Be2GaO2(BO3) in Imma by TASK → theoretical excess of the least direct gap over the band gap in TASK 0.03 eV
MgZn3O4 in P-43m by TASK → theoretical excess of the least direct gap over the band gap in TASK 0.00 eV
TaO(AsO4) in C2 by TASK → theoretical excess of the least direct gap over the band gap in TASK 0.50 eV
2H-molybdenum disulphide by TASK → theoretical excess of the least direct gap over the band gap in TASK 0.70 eV
Sn2Rb2O3 in #62 by TASK → theoretical excess of the least direct gap over the band gap in TASK 0.06 eV
GaSiAsSe in #160 by TASK → theoretical excess of the least direct gap over the band gap in TASK 0.86 eV
YSb3S6 in #31 by TASK → theoretical excess of the least direct gap over the band gap in TASK 0.06 eV
TiMg2S4 in #65 by TASK → theoretical excess of the least direct gap over the band gap in TASK 0.00 eV